gaseous SeCl(NH2) | PBE0-D3(BJ) | Se-Cl bond distance, center to ligand: 2.202 Å | Se-N bond distance, center to ligand: 1.783 Å | IAO atomic charge at the Se centre: 0.44 e | q(Se) of the central atom from Bader analysis: 0.72 e